Crystal & Symmetry & Method & Density of states at the Fermi level [per eV per atom] \\
\hline
Nb5Rh4Pt & P4/mmm & r²SCAN & 0.80 \\